We ran optB88-vdW//r²SCAN+rVV10 on the reaction HfCp(NMe2)3 → C11H22HfN3* + H* (by C-H scission; HfCp(NMe2)3 = (cyclopentadienyl)tris(dimethylamido)hafnium) at a full inhibitor layer of trichloro(propyl)silane (bound by Si(nPr)Cl3 → SiC3H7Cl* + 2 Cl*; 1.3 per nm²) on clean (0001) surface of ruthenium (in-plane cell area 1.57 nm²) (remark: not checked against measurements; the inhibitors move aside, over an unknown barrier) and found that its transition-state level, with the zero of energy at the separated reactants is -1.24 eV, its reaction barrier from the adsorbed state is 1.16 eV, its ΔETS = ETS(with inhibitor) − ETS(without inhibitor), best site on each surface is 0.93 eV and its reaction energy before product desorption, relative to the separated reactants is -1.77 eV.